Computed values

r2SCAN molecular dynamics predicts that one impact of a neutral 25 eV Ar atom on adsorbate-free amorphous InGaZnO₄ (target at 0 K, bombarded at normal incidence, line of incidence 0.86 Å from O (2.0 Å below the surface) and 1.02 Å from Zn (2.0 Å below), depth zero at the highest host atom, negative on the vacuum side) (remark: one trajectory, not a mean; a learned potential made the glass) has a kinetic energy carried by the projectile 1.2 fs into the trajectory of 25.04 eV, a kinetic energy carried by the projectile 7.1 fs into the trajectory of 25.05 eV, a kinetic energy carried by the projectile 13 fs into the trajectory of 24.78 eV, a kinetic energy carried by the projectile 19 fs into the trajectory of 22.10 eV, a kinetic energy carried by the projectile 27.9 fs into the trajectory of 5.22 eV and a kinetic energy carried by the projectile 50.4 fs into the trajectory of 1.75 eV.
r2SCAN molecular dynamics predicts that one impact of a neutral 25 eV Ar atom on initially clean buckled-dimer Si(100)-p(2×2) with 13.5 F atoms added per nm² (incident along the normal, aimed at a point 0.1 Å from the highest atom, which is F, on a line that passes 0.10 Å from F 1.0 Å above the top and 1.01 Å from Si 0.2 Å below the top, slab at 0 K, depths below the host's highest atom, negative above it) (remark: one trajectory, not a mean) has a kinetic energy carried by the projectile 1.2 fs into the trajectory of 25.01 eV, a kinetic energy carried by the projectile 7.1 fs into the trajectory of 24.84 eV, a kinetic energy carried by the projectile 13.1 fs into the trajectory of 22.79 eV, a kinetic energy carried by the projectile 19.9 fs into the trajectory of 10.92 eV, a kinetic energy carried by the projectile 36.5 fs into the trajectory of 1.60 eV and a kinetic energy carried by the projectile 61.2 fs into the trajectory of 0.91 eV.
r2SCAN molecular dynamics predicts that one impact of a neutral 25 eV F atom on 1L-MoS₂ (normal incidence, impact parameters 1.44 and 1.89 Å to two top-layer S atoms, slab at 0 K, depth measured from the topmost host atom, positive inward) (remark: one trajectory, not a mean) has a kinetic energy carried by the projectile 0.6 fs into the trajectory of 25.45 eV, a kinetic energy carried by the projectile 4.5 fs into the trajectory of 25.67 eV, a kinetic energy carried by the projectile 8.4 fs into the trajectory of 25.85 eV, a kinetic energy carried by the projectile 12.3 fs into the trajectory of 25.01 eV, a kinetic energy carried by the projectile 16.3 fs into the trajectory of 21.14 eV and a kinetic energy carried by the projectile 20.8 fs into the trajectory of 17.95 eV.
r2SCAN molecular dynamics gives one impact of a neutral 35 eV Ar atom on bare Ru(0001) surface (0° off-normal, 0 K slab, initial line of flight 0.77 Å from Ru in the top layer and 1.30 Å from Ru at z = 2.0 Å, depth z positive into the slab from the outermost host atom) (remark: one trajectory, not a mean) a kinetic energy carried by the projectile 1 fs into the trajectory of 35.02 eV, a kinetic energy carried by the projectile 6 fs into the trajectory of 34.95 eV, a kinetic energy carried by the projectile 11 fs into the trajectory of 34.74 eV, a kinetic energy carried by the projectile 16 fs into the trajectory of 33.55 eV, a kinetic energy carried by the projectile 21.4 fs into the trajectory of 24.01 eV and a kinetic energy carried by the projectile 25.3 fs into the trajectory of 10.01 eV.